First-principles data

crystal; symmetry; system; functional; remark; result
Sc₃CoAl₃Sn₂; #189; -; PBEsol; -; formation energy -0.62 eV/atom
IrCo₅(10-10) surface; #189; 15.1 Å film; HSE06; doubtful: it includes the strain energy of another functional's geometry; surface energy γ 0.73 J m⁻²
ZrMnPt₂; #119; -; PET-OMat-S (machine-learned potential); -; average volume per atom 16.4 A^3/atom
NbPd₃Zn₂(1 1 0) surface; #123; 4.0 Å film; HSEsol; -; theoretical energy band gap 0.00 eV
CoNi₂; -; (001)-oriented slab, about 10 Å thick, with Pt for the outermost Ni; PBEsol; -; "DOS near EF (about ±0.2 eV) 1.395 states/eV per atom; DOS spin polarization near EF -70.98 %; largest on-site spin moment 1.859 Bohr magnetons"
YbCrO₃ orthochromite; -; point defect Oᵢ[0], 40-atom cell; r²SCAN; "4f levels left out; 4f moments left out"; "net μ_spin per cell 24 Bohr magnetons; largest on-site spin moment 2.830 Bohr magnetons"
Mg₄Ag₃Ga; #123; -; r²SCAN; -; "lattice parameter a 3.335 angstrom; c lattice constant 13.06 angstrom; crystal density 5.611 g/cm³; ⟨dNN⟩ 2.865 angstrom; average nearest-neighbor distance around Ga (CN = 8) 2.881 angstrom"
CsCl-type LiTl(1 1 0) surface; -; 16.9 Å film; HSE06; -; workfunction 3.52 eV
BaAuGa2; -; (001) film, about 14 Å thick (on the ordered crystal's own axes); optB88-vdW; -; workfunction 3.48 eV
Cr4Ga; I4/m; (101) surface, 7.9 Å film; TM; doubtful: it includes the strain energy of another functional's geometry; surface energy γ 3.35 J m⁻²
SrPdSb; #109; -; PBEsol; -; DOS near EF (about ±0.4 eV) 0.441 states/eV per atom
VNi₅In; #123; point defect Zn_Ni (10-fold site), 1 in 20; PBEsol; -; DOS near EF (about ±0.4 eV) 0.762 states/eV per atom